Computed values

compound & case & theory & remark & Ti–S nearest-neighbour bond length for charge 0 [Å] \\
\hline
stibnite S$_3$Sb$_2$ & Ti in an interstitial position & DD-RSH-CAM & the guest may have taken a host atom's site; this charge state isn't settled & 2.37 \\